DFT results

We ran MACE-MPA-0 (machine-learned potential) on Li5AsO5 [No. 12] and found that its bulk elastic modulus is 95 GPa.

When Al3GaP4 [No. 25] ((100) plane strained biaxially by +1.5%) is calculated with GAM (remark: without LO-TO splitting), the highest phonon wavenumber at q = 0 (without LO–TO splitting) is 423 cm^-1.

We ran QSGW on body-centered cubic SF6 and found that its calculated Eg is 14.4 eV.

When Ga2Ca5P4 [No. 64] is calculated with PET-OMat-S (machine-learned potential), the V/N is 27 Å3/atom.

When InPd3Ag3Sb [No. 44] is calculated with PET-OMat-S (machine-learned potential), the V/N is 18 Å3/atom.

When β-GaSe [No. 194] (uniaxially strained by +1% along [11-20]) is calculated with r²SCAN+D3(BJ), the ΔE vs. the undeformed cell is 0.676 meV/atom and the uniaxial stress (tension positive) is 0.957 GPa.

We ran MN12-SX on AsSe [C2/c] (at 4.5 GPa) and found that its calculated minimum vertical band gap is 1.698 eV.

We ran HISS on CoRh7 [No. 225] (remark: not the ground state) and found that its bulk elastic modulus is 265 GPa.

When N-Nb2O5 ((001) plane strained biaxially by -1%) is calculated with r²SCAN+SOC, the calculated minimum vertical band gap is 2.726 eV. In the lab, unstrained Nb2O5 (orthorhombic, Pbam) shows a band gap of 3.5 eV.

When GaIn2Te2S [No. 99] is calculated with HSE06+D3(BJ), the N(E) within ~0.2 eV of EF is 0.271 states/eV per atom.

When CuFeHf3 [No. 69] is calculated with PET-OMat-S (machine-learned potential), the bulk elastic modulus is 112 GPa.

We ran vdW-DF2 on CrLi3H6 [No. 12] (remark: doubtful) and found that its directional harmonic mean hole mass ⟨1/mh*⟩⁻¹ is 6.475 m₀.